Simulation summary

Task: estimate the PBEsol+U result for CuV5O12 (C2).
Answer: elastic stiffness constant C46 -3.3 GPa

Task: estimate the r2SCAN+rVV10 and r2SCAN result for GeAsP (C2, monoclinic).
Answer: elastic stiffness constant C11 28.7 GPa, elastic stiffness constant C12 9.2 GPa, elastic stiffness constant C13 14.1 GPa, elastic stiffness constant C22 84.9 GPa, elastic stiffness constant C23 21.3 GPa and elastic stiffness constant C33 73.9 GPa

Task: estimate the r2SCAN result for SiPN3 (P21).
Answer: elastic stiffness constant C11 257 GPa, elastic stiffness constant C12 30.2 GPa, elastic stiffness constant C13 77.1 GPa, elastic stiffness constant C22 371 GPa, elastic stiffness constant C23 52.6 GPa and elastic stiffness constant C33 406 GPa

Task: estimate the r2SCAN result for K2ZnSi2O6 (C2221).
Answer: elastic stiffness constant C44 31.4 GPa, elastic stiffness constant C55 42.4 GPa and elastic stiffness constant C66 27.8 GPa